RaBOF₃ (space group P2₁/c) by r2SCAN meta-GGA => number of electrons in occupied 2p states per B atom 0.9, occupied B 2p band centre relative to the VBM -5.26 eV, number of electrons in occupied 2p states per O atom 5.0, occupied O 2p band centre relative to the VBM -2.10 eV, number of electrons in occupied 2p states per F atom 5.7, occupied F 2p band centre relative to the VBM -2.57 eV
Sr2ScAlTe5 (space group Cmc21) by r2SCAN meta-GGA => r2SCAN band gap without spin-orbit coupling 1.26 eV
GdPt₂AlSi (space group P4/nmm) by r2SCAN meta-GGA => mean atoms-in-molecules (AIM) charge on Gd 1.70 e, mean atoms-in-molecules (AIM) charge on Pt -2.24 e, mean atoms-in-molecules (AIM) charge on Al 1.86 e, mean atoms-in-molecules (AIM) charge on Si 0.92 e
WSe₂ (space group P-6m2) by r2SCAN+rVV10 => K_0 50 GPa; vs experimental value: WSe2 (P63/mmc): bulk modulus 72 GPa
Ca₂ThSi₈O₂₀ (space group I422) by r2SCAN shifted to the HSE06 gap => direct absorption onset at α = 1 μm⁻¹ 7.34 eV, calculated absorption onset relative to the band gap 0.55 eV, direct absorption onset at α = 10 μm⁻¹ 7.97 eV, α_dir(589 nm) 0.00 per μm, ideal solar cell efficiency for a 0.5 μm thick absorber with direct absorption only 0.0 %
ScHfAg₄ (space group P4/mmm) by r2SCAN meta-GGA => DOS(E_F) 0.27 per eV per atom
BaCo₂(PO₄)₂ (space group P-3) by HSE06 hybrid DFT => maximum absolute site-projected moment within Co spheres 2.51 μ_B
RbPuP₂S₇ (space group P2₁/c) by r2SCAN meta-GGA => mean Rb Bader volume 29.3 Å^3, mean Pu Bader volume 20.6 Å^3, mean P Bader volume 10.1 Å^3, mean S Bader volume 30.4 Å^3
MnRhSn (space group P6₃/mmc) by r2SCAN meta-GGA => optical absorption per unit volume of a small spherical particle in water between 400 and 700 nm 19 μm²/μm³, optical absorption per unit volume of a small spherical particle in water between 700 and 1350 nm 8.1 μm²/μm³
ZnS (space group P6₃mc) by HSE06 hybrid DFT => calculated band gap 3.4 eV; vs experimental value: ZnS (phase not stated): band gap 3.6 eV (300 K)
IrIn₃F (space group Cmmm) by r2SCAN+rVV10 => volume 26 A^3/atom
Ca₆AgZn₅ (space group Cmmm) by r2SCAN meta-GGA => optical absorption per unit volume of a small spherical particle in water between 400 and 700 nm 36 μm²/μm³, optical absorption per unit volume of a small spherical particle in water between 700 and 1350 nm 4.8 μm²/μm³